| Formula | Space group | System | Method | Remark | Result |
|---|---|---|---|---|---|
| SrAuAl2 | Cmcm | (001) surface, ending in Al over SrAu | r2SCAN | - | work function 3.89 eV |
| MgCuAs | P4/nmm | (100) surface, ending in MgCuAs over MgCuAs | r2SCAN | - | surface energy 0.93 J/m2 |
| ordered Hf0.5Zr0.5O2 | Pc | Mg-Ti pair (Mg_Hf–Ti_Hf), an ordered alloy | PBE0 | the host may rearrange around Mg_Hf–Ti_Hf(+1) | transition level above valence band (+1/0) 1.16 eV |
| tavorite-type iron fluorosulfate (001) surface | C2/c | top layer half a plane of Fe, then O, from the bulk band edges | HSE06 | - | ionization energy 10.52 eV |
| double perovskite Sr2ScTaO6 | P21/c | interstitial H (H_i), in the growth that favours it most | r2SCAN with HSE06 band edges | - | formation energy with Fermi level in mid gap 0.90 eV |
| calcite-type indium borate | - | native In interstitial (In_i) | r2SCAN with HSE06 band edges | further charges may be stable | transition level above valence band (+3/+2) 3.08 eV; transition level below conduction band (+3/+2) 1.62 eV; transition level above valence band (+2/+1) 3.21 eV; transition level below conduction band (+2/+1) 1.49 eV |
| Al1 Co2 Si1 (110) surface | Fm-3m | top layer Al1 Co2 Si1, then Al1 Co2 Si1 | r2SCAN | - | surface energy 1.95 J/m2 |
| F4 In1 Sc1 | C2/c | substitutional O on the F site (O_F), site 8f at 0.21 0.46 0.69 | HSE06 | - | transition level above valence band (+1/0) 0.66 eV; transition level below conduction band (+1/0) 3.01 eV; transition level above valence band (0/-1) 0.66 eV; transition level below conduction band (0/-1) 3.01 eV |
| Ag1 Cu2 Se4 Ta1 (101) surface | P-42m | top layer half a plane of AgCuSe2, then Se, from the bulk band edges | r2SCAN+rVV10 | - | electron affinity 3.61 eV |
| CdS0.886Se0.114 | P63mc | random alloy | r2SCAN+rVV10 | - | energy of formation -0.78 eV/atom |
| Hf2 In1 Pd2 Sb1 (001) surface | I-42d | top layer Hf2InSb, then 2 Pd | r2SCAN | - | work function 3.86 eV |
| Ba3 O9 Sc4 | R-3m | native Sc interstitial (Sc_i) | r2SCAN with HSE06 band edges | further charges may be stable | transition level above valence band (+3/+2) 3.91 eV; transition level below conduction band (+3/+2) 1.04 eV; transition level above valence band (+2/-1) 4.43 eV; transition level below conduction band (+2/-1) 0.52 eV |
| strontium hydroxide | Pnma | native H interstitial (H_i), in the growth that favours it most | r2SCAN with HSE06 band edges | - | formation energy with Fermi level in mid gap 0.80 eV |
| luzonite-type Ga0.75Al0.25As | - | missing As atom (v_As), in the growth that favours it most | r2SCAN with HSE06 band edges | - | formation energy with Fermi level at valence band top (charge -3) 6.58 eV |
| Ca2 O7 Ru2 | Fd-3m | - | r2SCAN | - | energy above hull 9 meV/atom; cohesive energy 5.31 eV/atom; density 4.94 g/cm³ |
| molybdenite (molybdenum disulfide) | P63/mmc | Cl-vacancy pair (Cl_S–v_Mo) | HSE06 | Cl_S–v_Mo(-3) may not be converged; v_Mo(-3) may not be converged | binding energy (positive if they attract) (Cl_S(0) + v_Mo(-3) → Cl_S–v_Mo(-3)) 2.14 eV |
| Bi1 Ca1 O3 (11-20) surface | R3 | top layer O, then O and O, from the bulk band edges | HSE06 | - | electron affinity 4.00 eV |
| lanthanum chromite (211) surface | Pm-3m | top layer half a plane of O, then LaCrO, from the bulk band edges | HSE06 | - | electron affinity 2.54 eV |
| Fe4 O9 P2 (100) surface | P21/c | top layer Fe, then O, O, FeO2, FeO2P, P, O and FeO | r2SCAN+U | - | surface energy 0.61 J/m2 |
| SrCaN | C2/m | - | r2SCAN+rVV10 | - | exfoliation energy 67.2 meV/Å²; exfoliation energy 266 meV/atom; layer states at Fermi level 0.42 per eV per atom; layer work function 3.60 eV; layer thickness between outermost nuclei 2.87 Å |
| B2 Mg1 O5 Sr1 | P21/c | substitutional Li on the Sr site (Li_Sr), in the growth that favours it most | r2SCAN with HSE06 band edges | further charges may be stable | formation energy with Fermi level in mid gap 0.69 eV |
| orthorhombic-I zirconia | - | native O interstitial (O_i) | r2SCAN with HSE06 band edges | further charges may be stable | transition level above valence band (0/-2) 2.30 eV; transition level below conduction band (0/-2) 3.08 eV |
| lecontite (NH4NaSO4·2H2O) | - | (101) facet, top layer H (out of H5NaO2), then H (out of HO), N, H, H2O, O (out of HO), H4NaO2 (out of H5NaO2) and O, from the bulk band edges | HSE06 | - | electron affinity 0.15 eV |
| BaSi7N10 | Pc | self-trapped electron | r2SCAN | the carrier may be free | trapping energy 0.46 eV; level below conduction band 2.36 eV; distortion energy 1.90 eV |
| Fe2 Mg3 O7 (100) surface | Cmc21 | top layer O, then Mg | r2SCAN+U | - | surface energy 1.15 J/m2 |
| In4Te3 | Pnnm | (120) surface, ending in half a plane of Te over In, from the bulk band edges | HSE06 | - | ionization energy 4.63 eV |
| Cu1 Hf1 Ni1 Pt1 (101) surface | I-4m2 | top layer half a plane of Ni, then Cu and, on the other side, top layer half a plane of Ni, then Hf | r2SCAN | - | mean surface energy 2.35 J/m²; mean tensile surface stress averaged over directions 1.5 N/m |
| Ag3 Al2 In1 Se6 (103) surface | I-4 | top layer 2 Se, then Se and 3 Al, from the bulk band edges | r2SCAN+rVV10 | - | electron affinity 4.72 eV |
| Ag2 B1 In1 S4 | I-4 | interstitial H (H_i), in the growth that favours it most | r2SCAN with HSE06 band edges | - | formation energy with Fermi level in mid gap 1.46 eV |
| strontium diazenide (101) surface | I4/mmm | top layer half a plane of Sr, then N | r2SCAN | - | work function 2.52 eV |
| zinc diselenite | Pbcn | substitutional C on the O site (C_O), site 4c at 0 0.43 0.25, in equilibrium with the phases into which the crystal would decompose | r2SCAN with HSE06 band edges | further charges may be stable | formation energy with Fermi level in mid gap 6.22 eV |
| zinc-blende ZnS | F-43m | Ag on Zn's site next to interstitial H | r2SCAN | - | binding energy (positive if they attract) (Ag_Zn(0) + H_i(+1) → Ag_Zn–H_i(+1)) 0.67 eV; binding energy (positive if they attract) (Ag_Zn(-1) + H_i(+1) → Ag_Zn–H_i(0)) 1.11 eV; binding energy (positive if they attract) (Ag_Zn(-1) + H_i(-1) → Ag_Zn–H_i(-2)) -0.46 eV |